DFT results

- LiCdInSe3 in Cm, +3% biaxial strain in the (010) plane, other dimensions held: r2SCAN meta-GGA electron effective mass 0.18 mₑ
- C6H9N3S2 in P21, +1.2% biaxial strain in the (001) plane: r²SCAN+D3(BJ)-ATM electron effective mass 2.60 mₑ
- LiVSe2 in R3m, +1.5% biaxial strain in the (0001) plane: HSE06 hybrid DFT electron effective mass 0.56 mₑ
- LiCuZnHfS4 in P222: HLE16 electron effective mass 0.75 mₑ
- Sr12Si3GeO4 in Pm, +3% uniaxial strain along [001], other dimensions held: r2SCAN meta-GGA electron effective mass 0.23 mₑ
- NiTiO3 in R32, -1.5% biaxial strain in the (0001) plane: DFT (PBEsol) (remark: not the ground state; doubtful: the gap is so narrow that the bands may be inverted) electron effective mass 1.90 mₑ
- wurtzite MgTe in P63mc, -4.5% uniaxial strain along [11-20], other dimensions held: DFT (PBEsol) electron effective mass 0.17 mₑ
- Na4ZnAs2 in R-3m: DFT (PBEsol) electron effective mass 0.15 mₑ
- CS2 in P42/mnm: rVV10 electron effective mass 1.03 mₑ
- C14H16N2Se6 in P-1, at 4 GPa: rVV10 electron effective mass 1.56 mₑ
- CsO2Cl in Cmcm, -1.5% biaxial strain in the (100) plane: HSE06 hybrid DFT (remark: doubtful) electron effective mass 0.76 mₑ
- scheelite-type BaWO4 in I41/a, +6.75% shear strain between [001] and [110]: mBEEF (remark: doubtful) electron effective mass 2.05 mₑ